formula  symmetry  case  method  calculated E_g [eV]
Ta2S  P4/nmm, #129  -  HSE06+D3(BJ)  0.00
Au3Ag  P-6m2  (11-20) surface, 8.6 Å film  r²SCAN  0.00